Simulation summary

- Ga2NP in P3m1, no. 156, neutral Ga vacancy (V(Ga)) (next to 1 N), 36-atom cell, from the pure elements: MACE-MPA-0 (machine-learned potential) ΔEf 2.0 eV
- CoAgAs2 in P-3m1, no. 164, (11-20) facet, 3.8 Å film: DFT (PBE) electronic DOS in a window of about ±0.2 eV centered on the Fermi energy 0.775 states/eV per atom
- Ni3Sn in Pmmn, neutral Ni vacancy (site 2 of 2), 32-atom cell, Sn-rich: DFT (r2SCAN) (remark: doubtful: it includes the strain energy of another functional's geometry) ΔEf 0.4 eV
- HfZrO4 in P-421m, no. 113, (001) facet, 19.3 Å film: DFT (PBEsol) ionization energy 5.6 eV
- MnP2SnSe4S2, sheet: hybrid DFT (HSE06) ionization energy 5.6 eV
- SnSi2 in P3m1, no. 156, neutral Si vacancy (V(Si)) (next to 1 Si and 3 Sn), 24-atom cell: DFT (r2SCAN) (remark: doubtful) net spin magnetic moment per cell 0.235 μ_B, largest local magnetic moment (spin contribution) 0.085 μ_B
- In2GaAlP4 in Cm, C substituting for P (site 4 of 8), 12.5% C: PBE+D4 calculated largest Eg near the Fermi energy 1.022 eV, calculated ε(lowest unoccupied) − ε(highest occupied) 0.000 eV [experiment: undoped Al0.25Ga0.25In0.5P (alloy, F-43m): band gap = 2.25 eV (disordered alloy, at direct-indirect crossover composition)]
- wurtzite MgTe, (10-10) facet, 12.0 Å film: PET-OMAD-S+D3(BJ) (machine-learned potential) surface energy 0.5 J m-2
- W3Ge2Si4 in C2/m: DFT (PBE) (remark: doubtful: it includes the strain energy of another functional's geometry) heat of formation -0.2 eV per atom
- In2AlAs3 in I-4m2, no. 119, (100) facet, 10.5 Å film: DFT (LDA) calculated energy gap 0.7 eV
- YSc2In2N5 in Imm2, no. 44, (010) facet, 4.6 Å film: DFT (r2SCAN) surface energy 1.0 J m-2
- TaWSi4 in C2/m, no. 12, (100) facet, 12.0 Å film: DFT (PBEsol) electronic DOS in a window of about ±0.2 eV centered on the Fermi energy 0.521 states/eV per atom